With r2SCAN, we obtain for tetragonal BiZnPd2 (space group P4/mmm, #123) a unscreened plasma energy of free electrons of 5.91 eV, a least unscreened plasma energy over polarisations of 5.02 eV, a lowest plasmon of 11.89 eV, a plasmonic quality −ε1/ε2 at 633 nm of 0.49, a sunlight absorbed by an opaque piece of 35 % and a daylight through a 10 nm film of 23 %.
Calculations on tetragonal Ga3Zn4CuBa2 (space group P-4m2, #115) with r2SCAN yield a unscreened plasma energy of free electrons of 4.23 eV, a least unscreened plasma energy over polarisations of 3.21 eV, a lowest plasmon of 10.93 eV, a plasmonic quality −ε1/ε2 at 633 nm of 0.29, a sunlight absorbed by an opaque piece of 38 % and a daylight through a 10 nm film of 27 %.
With r2SCAN, we obtain for cubic CuIrRhGe (space group F-43m, #216) a unscreened plasma energy of free electrons of 5.70 eV, a lowest plasmon of 20.45 eV, a plasmonic quality −ε1/ε2 at 633 nm of 0.16, a sunlight absorbed by an opaque piece of 43 %, a daylight through a 10 nm film of 26 % and a mean interband ε2 from 800 to 2500 nm of 21.
With r2SCAN, we obtain for monoclinic Al4Ga3Zn2 (space group C2/m, #12) a unscreened plasma energy of free electrons of 10.73 eV, a least unscreened plasma energy over polarisations of 10.35 eV, a lowest plasmon of 14.74 eV, a plasmonic quality −ε1/ε2 at 633 nm of 1.8, a sunlight absorbed by an opaque piece of 9 % and a daylight through a 10 nm film of 7 %.
With r2SCAN, we obtain for TaW3 (space group P4/mmm) a unscreened plasma energy of free electrons of 6.74 eV, a least unscreened plasma energy over polarisations of 6.69 eV, a plasmonic quality −ε1/ε2 at 633 nm of 0.15, a sunlight absorbed by an opaque piece of 37 %, a daylight through a 10 nm film of 21 % and a width of hyperbolic range of 0.00 eV.
With r2SCAN, we obtain for orthorhombic AlRu2Y6 (space group Immm, #71) a unscreened plasma energy of free electrons of 1.57 eV, a least unscreened plasma energy over polarisations of 1.50 eV, a lowest plasmon of 11.82 eV, a plasmonic quality −ε1/ε2 at 633 nm of 0.06, a sunlight absorbed by an opaque piece of 42 % and a daylight through a 10 nm film of 21 %.
With r2SCAN, we obtain for orthorhombic Ga2NiCa (space group Cmcm, #63) a unscreened plasma energy of free electrons of 5.03 eV, a least unscreened plasma energy over polarisations of 3.86 eV, a lowest plasmon of 13.66 eV, a plasmonic quality −ε1/ε2 at 633 nm of 0.37, a sunlight absorbed by an opaque piece of 40 % and a daylight through a 10 nm film of 37 %.
With r2SCAN, we obtain for trigonal Cu2MgCaGe2 (space group P-3m1, #164) a unscreened plasma energy of free electrons of 4.80 eV, a least unscreened plasma energy over polarisations of 4.40 eV, a lowest plasmon of 14.59 eV, a sunlight absorbed by an opaque piece of 47 %, a daylight through a 10 nm film of 44 % and a width of hyperbolic range of 0.00 eV.
With r2SCAN, we obtain for Mg4Ir2GaSi (space group P-6m2) a unscreened plasma energy of free electrons of 5.21 eV, a least unscreened plasma energy over polarisations of 2.21 eV, a lowest plasmon of 16.11 eV, a sunlight absorbed by an opaque piece of 47 %, a daylight through a 10 nm film of 31 % and a width of hyperbolic range of 0.00 eV.
Calculations on monoclinic GaZn3Sr2 (space group Cm, #8) with r2SCAN yield a unscreened plasma energy of free electrons of 3.51 eV, a least unscreened plasma energy over polarisations of 2.77 eV, a lowest plasmon of 11.26 eV, a plasmonic quality −ε1/ε2 at 633 nm of 0.30, a sunlight absorbed by an opaque piece of 39 % and a daylight through a 10 nm film of 25 %.
With r2SCAN, we obtain for trigonal NiMo2TiP4 (space group P-3m1, #164) a unscreened plasma energy of free electrons of 2.63 eV, a lowest plasmon of 21.50 eV, a sunlight absorbed by an opaque piece of 47 %, a daylight through a 10 nm film of 21 %, a width of hyperbolic range of 0.00 eV and a mean interband ε2 from 800 to 2500 nm of 33.
Calculations on orthorhombic Zn7Cu5Mg (space group Imm2, #44) with r2SCAN yield a unscreened plasma energy of free electrons of 5.78 eV, a least unscreened plasma energy over polarisations of 5.57 eV, a lowest plasmon of 12.34 eV, a plasmonic quality −ε1/ε2 at 633 nm of 1.1, a sunlight absorbed by an opaque piece of 22 % and a daylight through a 10 nm film of 18 %.
With r2SCAN, we obtain for orthorhombic Ag2Pd2Ca3 (space group Cmmm, #65) a unscreened plasma energy of free electrons of 5.16 eV, a least unscreened plasma energy over polarisations of 4.60 eV, a lowest plasmon of 8.93 eV, a plasmonic quality −ε1/ε2 at 633 nm of 0.52, a sunlight absorbed by an opaque piece of 38 % and a daylight through a 10 nm film of 44 %.
With r2SCAN, we obtain for hexagonal SnPtY (space group P-62m, #189) a unscreened plasma energy of free electrons of 2.94 eV, a least unscreened plasma energy over polarisations of 2.26 eV, a lowest plasmon of 14.43 eV, a sunlight absorbed by an opaque piece of 49 %, a daylight through a 10 nm film of 24 % and a width of hyperbolic range of 0.02 eV.
With r2SCAN, we obtain for YMgRh4In2 (space group P4/mmm) a unscreened plasma energy of free electrons of 3.69 eV, a lowest plasmon of 13.11 eV, a plasmonic quality −ε1/ε2 at 633 nm of 0.15, a sunlight absorbed by an opaque piece of 45 %, a daylight through a 10 nm film of 27 % and a width of hyperbolic range of 0.00 eV.
With r2SCAN, we obtain for Zr3Ru4Sb (space group R-3m) a unscreened plasma energy of free electrons of 2.43 eV, a lowest plasmon of 13.80 eV, a sunlight absorbed by an opaque piece of 48 %, a daylight through a 10 nm film of 18 %, a width of hyperbolic range of 0.00 eV and a mean interband ε2 from 800 to 2500 nm of 16.
Calculations on tetragonal Al4RuSc5 (space group P4/mmm, #123) with r2SCAN yield a unscreened plasma energy of free electrons of 3.19 eV, a least unscreened plasma energy over polarisations of 2.99 eV, a lowest plasmon of 14.17 eV, a sunlight absorbed by an opaque piece of 45 %, a daylight through a 10 nm film of 19 % and a width of hyperbolic range of 0.00 eV.
With r2SCAN, we obtain for hexagonal ZnAuAc (space group P63/mmc, #194) a unscreened plasma energy of free electrons of 4.52 eV, a least unscreened plasma energy over polarisations of 4.29 eV, a lowest plasmon of 11.76 eV, a plasmonic quality −ε1/ε2 at 633 nm of 1.4, a sunlight absorbed by an opaque piece of 30 % and a daylight through a 10 nm film of 41 %.
With r2SCAN, we obtain for monoclinic Cr2B (space group C2/m, #12) a unscreened plasma energy of free electrons of 3.78 eV, a least unscreened plasma energy over polarisations of 3.28 eV, a sunlight absorbed by an opaque piece of 39 %, a daylight through a 10 nm film of 13 %, a width of hyperbolic range of 0.00 eV and a mean interband ε2 from 800 to 2500 nm of 48.
With r2SCAN, we obtain for ScRuRhSi (space group F-43m) a unscreened plasma energy of free electrons of 1.52 eV, a lowest plasmon of 16.82 eV, a sunlight absorbed by an opaque piece of 50 %, a daylight through a 10 nm film of 24 % and a mean interband ε2 from 800 to 2500 nm of 24.
Calculations on rhombohedral InSc2C (space group R-3m, #166) with r2SCAN yield a unscreened plasma energy of free electrons of 3.79 eV, a least unscreened plasma energy over polarisations of 1.16 eV, a lowest plasmon of 5.51 eV, a sunlight absorbed by an opaque piece of 48 %, a daylight through a 10 nm film of 33 % and a width of hyperbolic range of 0.05 eV.
With r2SCAN, we obtain for Ag3SeF2 (space group Immm) a unscreened plasma energy of free electrons of 3.20 eV, a least unscreened plasma energy over polarisations of 0.84 eV, a lowest plasmon of 2.73 eV, an interband onset of 0.35 eV, a width of clear window above plasmon of 0.35 eV and a sunlight absorbed by an opaque piece of 64 %.
With r2SCAN, we obtain for monoclinic Ga4Zn2Sc3 (space group C2/m, #12) a unscreened plasma energy of free electrons of 4.48 eV, a least unscreened plasma energy over polarisations of 4.13 eV, a lowest plasmon of 14.57 eV, a sunlight absorbed by an opaque piece of 46 %, a daylight through a 10 nm film of 26 % and a width of hyperbolic range of 0.00 eV.
Calculations on Ba4LaSn3O12 (space group Im-3m) with r2SCAN yield a unscreened plasma energy of free electrons of 1.09 eV, a sunlight absorbed by an opaque piece of 90 %, a daylight through a 10 nm film of 97 % and a mean interband ε2 from 800 to 2500 nm of 1.3.